r2SCAN+rVV10 predicts that ScBiSb2Te6 (R3m) has an electron effective mass of 0.42 m_0.
PET-OMAD-S+D3(BJ) (machine-learned potential) predicts that Cs2SnCl2I2 (I4/mmm) has a C44 of 0.83 GPa, a νH of 0.364, a longitudinal wave velocity of the polycrystalline aggregate of 2.419 km/s, a transverse acoustic velocity vT in polycrystalline form of 1.119 km/s and a Debye temperature from elastic constants of 110.9 K.
MACE-MPA-0 (machine-learned potential) gives Sr2IrCd (Cm) an atomic volume of 36.4 A^3/atom.
OFR2 gives Sc3SbTe2 (Immm) an electronic DOS in a window of about ±0.2 eV centered on the Fermi energy of 0.642 states/eV per atom.